formula & theory & remark & result \\
\hline
cubic GeTe(110)/TiNiSn(110) interface, coincidence cell 3 & r2SCAN+rVV10 & - & work of separation per unit area 1.81 J/m2; smallest cross-interface atomic separation 2.38 Å; interfacial dipole energy 0.196 eV \\
P63/mmc Ti(0001) on P63/mcm Nb5N6(0001) & r2SCAN+rVV10 & - & work of separation per unit area 5.34 J/m2; smallest cross-interface atomic separation 2.10 Å; ΔΦ (Ti relative to Nb$_5$N$_6$) 1.06 eV \\
Ga$_2$AsP(100) [zincblende (110)]/SrMg$_2$As$_2$(0001) interface & r2SCAN+rVV10 & - & work of separation per unit area 0.851 J/m2; smallest cross-interface atomic separation 2.45 Å; interfacial dipole energy 1.43 eV \\
CuInSe$_2$(110)/InGaAs$_2$(100) [zincblende (110)] interface & r2SCAN+rVV10 & - & work of separation per unit area 1.25 J/m2; smallest cross-interface atomic separation 2.35 Å; interfacial dipole energy 0.305 eV \\
I4/mmm Mn2Au(001) on Pm-3m Ca3PN(100) & r2SCAN+rVV10 & this method failed a lab check: work of separation & work of separation per unit area 1.63 J/m2 \\
Al(100)/ferroelectric orthorhombic ZrO$_2$(100) interface & r2SCAN+rVV10 & this method failed a lab check: work of separation & work of separation per unit area 1.16 J/m2 \\
Fm-3m Al(111) on R-3m Ti5Al2C3(0001), fit 2 & r2SCAN+rVV10 & - & work of separation per unit area 3.64 J/m2; smallest cross-interface atomic separation 2.65 Å; ΔΦ (Al relative to Ti$_5$Al$_2$C$_3$) -0.791 eV \\
K$_2$PdCl$_6$(110)/tetragonal BaTiO$_3$(110) interface & r2SCAN+rVV10 & - & work of separation per unit area 0.551 J/m2; smallest cross-interface atomic separation 2.63 Å; interfacial dipole energy 0.106 eV \\
Fd-3m LaRh2(100) on R-3m RbLaO2(10-14) & r2SCAN+rVV10 & this method failed a lab check: work of separation & work of separation per unit area 1.20 J/m2 \\
WSe$_2$(0001)/Nb$_2$O$_5$(100) interface & r2SCAN+rVV10 & - & work of separation per unit area 0.402 J/m2; smallest cross-interface atomic separation 3.09 Å; interfacial dipole energy -0.324 eV \\
ScNbO$_4$(010)/Ge$_2$ON$_2$(010) interface & r2SCAN+rVV10 & - & work of separation per unit area 2.10 J/m2; smallest cross-interface atomic separation 1.85 Å; interfacial dipole energy -1.54 eV \\
RbLuS$_2$(10$\bar{1}$1)/SnO$_2$(100) interface & r2SCAN+rVV10 & - & work of separation per unit area 0.660 J/m2; smallest cross-interface atomic separation 2.24 Å; interfacial dipole energy -2.17 eV \\
R-3m MoB2(10-14) on P-421m BaTe3(100) & r2SCAN+rVV10 & this method failed a lab check: work of separation & work of separation per unit area 1.42 J/m2 \\
SrTiN$_2$(001)/Cu$_2$ZnSnS$_4$(100) interface & r2SCAN+rVV10 & - & work of separation per unit area 0.659 J/m2; smallest cross-interface atomic separation 2.95 Å; interfacial dipole energy -2.26 eV \\
Fm-3m NaBr(100) on P-421m BaS3(100) & r2SCAN+rVV10 & - & work of separation per unit area 0.337 J/m2; smallest cross-interface atomic separation 2.70 Å; interfacial dipole energy -0.444 eV \\
C2/m ZnV2O6(001) on P42/mbc PdSe(100) & r2SCAN+rVV10 & - & work of separation per unit area 0.280 J/m2; smallest cross-interface atomic separation 2.01 Å; interfacial dipole energy 1.22 eV \\
Fd-3m C(100) on C2/c BiVO4(11-1), fit 3 & r2SCAN+rVV10 & - & work of separation per unit area 1.07 J/m2; smallest cross-interface atomic separation 1.39 Å; interfacial dipole energy 1.27 eV \\
ScAs(100)/Ti(10$\bar{1}$1) interface & r2SCAN+rVV10 & - & work of separation per unit area 2.91 J/m2; smallest cross-interface atomic separation 2.65 Å; ΔΦ (ScAs relative to Ti) 0.263 eV \\
Ni$_2$Si(001)/Bi$_2$MgO$_6$(101) interface & r2SCAN+rVV10 & this method failed a lab check: work of separation & work of separation per unit area 4.54 J/m2 \\
cubic HfO$_2$(110)/InAs(110) interface & r2SCAN+rVV10 & - & work of separation per unit area 0.925 J/m2; smallest cross-interface atomic separation 2.03 Å; interfacial dipole energy -1.31 eV \\
K$_3$OI(100)/BaCO$_3$(101) interface & r2SCAN+rVV10 & - & work of separation per unit area 1.10 J/m2; smallest cross-interface atomic separation 2.38 Å; interfacial dipole energy -0.665 eV \\
PbSe(100)/PdS(001) interface & r2SCAN+rVV10 & - & work of separation per unit area 0.968 J/m2; smallest cross-interface atomic separation 2.41 Å; interfacial dipole energy -0.985 eV \\
BaTi$_2$O$_5$(10$\bar{1}$)/KYS$_2$(10$\bar{1}$4) interface & r2SCAN+rVV10 & - & work of separation per unit area 1.25 J/m2; smallest cross-interface atomic separation 2.19 Å; interfacial dipole energy -0.421 eV \\
LiPd(10$\bar{1}$1)/CuGaS$_2$(110) interface & r2SCAN+rVV10 & this method failed a lab check: work of separation & work of separation per unit area 1.62 J/m2 \\